DFT results

Crystal & Symmetry & Theory & Result \\
\hline
Sc2Ni6Ge & C2/m & SevenNet-0 (machine-learned potential) & modulus of rigidity (Hill average) 39.11 GPa; Hill-averaged Young's modulus 107.7 GPa; Poisson's ratio (Voigt–Reuss–Hill average) 0.377; isotropic aggregate V$_P$ 5.317 km s⁻¹; transverse sound velocity v$_t$ of the polycrystalline aggregate 2.364 km s⁻¹; Debye temperature derived from elastic moduli 333.0 K \\
TiNbMoCo & Imm2 & PET-OMat-S (machine-learned potential) & modulus of rigidity (Hill average) 55.07 GPa; Hill-averaged Young's modulus 149.2 GPa; Poisson's ratio (Voigt–Reuss–Hill average) 0.355; isotropic aggregate V$_P$ 5.527 km s⁻¹; transverse sound velocity v$_t$ of the polycrystalline aggregate 2.621 km s⁻¹; Debye temperature derived from elastic moduli 353.6 K \\
V$_9$Cu & Cmmm & MACE-MPA-0 (machine-learned potential) & modulus of rigidity (Hill average) 36.50 GPa; Hill-averaged Young's modulus 102.3 GPa; Poisson's ratio (Voigt–Reuss–Hill average) 0.402; isotropic aggregate V$_P$ 5.811 km s⁻¹; transverse sound velocity v$_t$ of the polycrystalline aggregate 2.357 km s⁻¹; Debye temperature derived from elastic moduli 336.3 K \\
Mn$_2$SSe$_2$ & R$\bar{3}$m & rVV10 & modulus of rigidity (Hill average) 21.12 GPa; Hill-averaged Young's modulus 53.21 GPa; second-order elastic constant C$_{11}$ 90.20 GPa; second-order elastic constant C$_{12}$ 22.47 GPa; second-order elastic constant C$_{13}$ 19.89 GPa; second-order elastic constant C$_{33}$ 45.45 GPa \\